DFT results

transition-state theory on optB88-vdW//r2SCAN+rVV10 run on amorphous SiO2 with 4.1 OH per nm², reaction O-H* + Ru(tmm)(CO)3 → O-Ru(CO)3(tmm·H)* (Ru(tmm)(CO)3 = tricarbonyl(trimethylenemethane)ruthenium) at a full inhibitor layer of (dimethylamino)dimethyl(3,3,3-trifluoropropyl)silane (bound by SiMe2(C2H4CF3)(NMe2) + H* → SiC5H10F3* + C2H7N; 2.1 per nm²), 1.45 nm² cell, gas at 10 Pa (remark: not checked against measurements; from a constrained structure, not a true saddle; one patch of a glass that a learned potential made; the slab has a lower form; with estimated vibrations) finished: Arrhenius activation energy Ea with the adsorbed state as initial state, T = 250 °C = 1.47 eV, log10 of the first-order rate constant for reaction of the adsorbed species, in s⁻¹, at 250 °C = -2.2, log10(k_−1/s⁻¹) for the reverse step at 250 °C = 5.1, lg(rf / s⁻¹) per site, reverse reaction excluded, T = 250 °C = -8.6
transition-state theory on optB88-vdW//r2SCAN+rVV10 run on clean W(110) surface, reaction MoCl5 → MoCl4* + Cl* at a full inhibitor layer of aniline (bound by aniline → C6H6N* + ½ H2; 2.7 per nm²), 1.48 nm² cell, gas at 10 Pa (remark: not checked against measurements; from a constrained structure, not a true saddle; the inhibitors move aside, over an unknown barrier; with estimated vibrations) finished: Arrhenius activation energy Ea with the adsorbed state as initial state, T = 400 °C = 0.19 eV, log10 of the first-order rate constant for reaction of the adsorbed species, in s⁻¹, at 400 °C = 11.8, lg(rf / s⁻¹) per site, reverse reaction excluded, T = 400 °C = 4.1